DFT results

## MgPtO3 (space group P6322)
DFT (PBEsol) results
bulk modulus B: 118 GPa

## Sr4CuAuAs2 (space group P4/mmm)
DFT (PBEsol) results
bulk modulus B: 45 GPa

## TiTa2Mo (space group Fm-3m)
DFT (r2SCAN) results
bulk modulus B: 194 GPa

## tetragonal BeCdO2 (beryllium cadmium oxide) (space group I-42d)
PET-OMat-S (machine-learned potential) results
bulk modulus B: 137 GPa

## tetragonal TaAu6Sb (tantalum gold antimonide) (space group P4/mmm), in the unit cell of TaPd6Sb
DFT (PBEsol) results
bulk modulus B: 333 GPa

## tetragonal LaIrC2 (lanthanum iridium carbide) (space group P4_1)
PET-OMat-S (machine-learned potential) results
bulk modulus B: 153 GPa

## orthorhombic intermetallic YMnRh2 (space group Pmmm)
PET-OMat-S (machine-learned potential) results
bulk modulus B: 120 GPa

## orthorhombic Cu2SiS2Te (space group Imm2)
PET-OMAD-S (machine-learned potential) results
bulk modulus B: 76 GPa

## triclinic SnAg2BaSe3Te (space group P1)
SevenNet-0 (machine-learned potential) results
bulk modulus B: 22 GPa

## monoclinic CdPb2O2I2 (space group C2/m)
rVV10 results
bulk modulus B: 34 GPa

## orthorhombic intermetallic Ta3W3Cr2 (space group Immm)
DFT (PBEsol) results
bulk modulus B: 260 GPa

## orthorhombic intermetallic Mn4PdNi (space group Amm2)
MACE-MPA-0 (machine-learned potential) results
bulk modulus B: 92 GPa

## orthorhombic ordered ZnS0.25Se0.75 (space group Pmm2)
MACE-MPA-0 (machine-learned potential) results
bulk modulus B: 60 GPa

## orthorhombic intermetallic SrNi2Ga5 (space group Immm)
PET-OMat-S (machine-learned potential) results
bulk modulus B: 75 GPa

## orthorhombic intermetallic Ti2Pt3 (space group Cmcm)
PET-OMat-S (machine-learned potential) results
bulk modulus B: 185 GPa

## rhombohedral Cs3SbF6 (space group R3)
SevenNet-l3i5 (machine-learned potential) results
bulk modulus B: 22 GPa

## orthorhombic Sr4MgZn3Ge4 (strontium magnesium zinc germanide) (space group Imm2)
SevenNet-0 (machine-learned potential) results
bulk modulus B: 36 GPa

## tetragonal MgCu2TiTe4 (magnesium copper titanium telluride) (space group I-42m)
DFT (PBEsol) results
bulk modulus B: 53 GPa

## tetragonal Hg2Mg5S7 (mercury magnesium sulfide) (space group I-4m2)
hybrid DFT (HSE06) results
bulk modulus B: 59 GPa

## monoclinic Sr2Au2TiSe5 (strontium gold titanium selenide) (space group C2/m)
SevenNet-l3i5 (machine-learned potential) results
bulk modulus B: 53 GPa

## monoclinic SnMgSb2O8 (space group C2/m)
MACE-MPA-0+D3(BJ) (machine-learned potential) results
bulk modulus B: 72 GPa

## Cs2KRbS6 (space group Cm)
DFT (r2SCAN) results
bulk modulus B: 16 GPa

## tetragonal cuprous aluminum tetrabromide (space group I-4)
PET-MAD-S 1.6 (machine-learned potential) results
bulk modulus B: 12 GPa

## tetragonal intermetallic Nb3Mo2Al (space group P4/mmm)
MACE-MPA-0 (machine-learned potential) results
bulk modulus B: 184 GPa

## BeNi2Si (space group P4/mmm)
HSE12s results
bulk modulus B: 203 GPa

## CsCdP3O6 (space group R3)
MACE-MPA-0 (machine-learned potential) results
bulk modulus B: 32 GPa

## tetragonal Y2RuZnC (yttrium ruthenium zinc carbide) (space group P4/mmm)
hybrid DFT (HSE06) results
bulk modulus B: 117 GPa

## tetragonal intermetallic MnFe9CoPt (space group I4/mmm), I4/mmm ordering, 100% unlike pairs
MACE-MPA-0 (machine-learned potential) results
bulk modulus B: 179 GPa

## Pb2Sn4MgCdTe8 (space group Fmmm)
PET-MAD-S 1.6 (machine-learned potential) results
bulk modulus B: 40 GPa

## rhombohedral intermetallic Nb2Mo5 (space group R-3m)
PET-OMat-S (machine-learned potential) results
bulk modulus B: 229 GPa

## Zr3TaSn2 (space group P-3m1)
DFT (r2SCAN) results
bulk modulus B: 126 GPa

## rhombohedral intermetallic Sr2PtZn (space group R3m)
PET-MAD-S 1.6 (machine-learned potential) results
bulk modulus B: 34 GPa